Simulation summary

compound; case; method; remark; zero-point correction to the reaction energy (from the separated reactants to the product) [eV]
clean Ge0.875Sn0.125(001)-(2×1) with a_in-plane = a_Ge (ε = −1.9%); reaction BH3(g) → BH2* + H* (dissociative adsorption) at the two atoms of one dimer (bare Ge and bare Ge), slab model with a 2.56 nm² lateral cell; r2SCAN+rVV10; "one random arrangement of the alloy; other bonds change too"; 0.06